First-principles data

| Compound | Case | Method | Remark | In 3d5/2 binding energy (referenced to the vacuum level of the adsorbate-free surface, calibrated to one measured line) [eV] |
|---|---|---|---|---|
| bare amorphous InGaZnO4 substrate | surface In atom (bonded to 3 O, and to O of the adsorbate; 4.2 Å below the adsorbate-free surface's top heavy atom) beside adsorbed atomic O, adsorbed at an areal density of 0.86/nm² | HSE06 ΔSCF on r2SCAN+rVV10 geometries | its lab check passed, but had no case like this; one small patch, and a learned potential made the glass; its calibration, in a metal, may not carry over; a bond of the surface opens | 450.68 |
| hydroxyl-terminated bixbyite In2O3(111) with 3.4 bridging OH groups per square nanometer | surface In atom (bonded to 5 O, and to S of the adsorbate; 1.6 Å below the adsorbate-free surface's top heavy atom) beside reacted EtSH (split into C2H5S (on In) and H (on O)), adsorbed at an areal density of 0.56/nm² | HSE06 ΔSCF on r2SCAN+rVV10 geometries | its lab check passed, but had no case like this; its calibration, in a metal, may not carry over; other products may be lower | 448.65 |